Formula & Method & Computed lowest direct band-gap energy E_dir [eV] \\
\hline
1T-HfS2 & GW (G₀W₀@PBE) & 2.718 \\